{"compound": "monoclinic HfTa₂Te₈Zr", "space_group": "P2/m", "system": "+1.2% uniaxial strain along [010]", "method": "LDA", "electronic DOS in a window of about ±0.4 eV centered on the Fermi energy [states/eV per atom]": 0.482}
{"compound": "tetragonal Al₈Mn₄Zr", "space_group": "I4/mmm", "method": "PBEsol", "electronic DOS in a window of about ±0.4 eV centered on the Fermi energy [states/eV per atom]": 0.666}